Computed values

## 4H-SiC (P63mc), I on C's site, 4H polytype, hexagonal (h) C site, charge +3
HSE06 hybrid DFT results
remark: from a small supercell, whose images affect the defect strongly
interatomic separation r(I-Si) for the 3 Si atoms closest to I: 2.37 Å
stretching force constant between iodine and each of its 3 nearest silicon atoms: 11.7 eV/Å²
I–Si distance (4th nearest Si atom): 2.40 Å
I–Si stretching force constant for the 4th nearest Si atom: 10.2 eV/Å²